At the a calculation of effective masses (r2SCAN on HSE06+D3's structure, without spin-orbit coupling) level, B3 Li4 N3 Te2 (P321) shows a lightest principal electron mass of 0.51 mₑ, a maximum directional electron effective mass of 18.5 mₑ, an electron density-of-states effective mass of 4.06 mₑ, a CB to CB+1 separation ΔE at the CBM k-point of 0.36 eV, a smallest splitting between the lowest and next conduction bands near the conduction band minimum of 0.00 eV and a direction-averaged hole mass of 1.03 mₑ.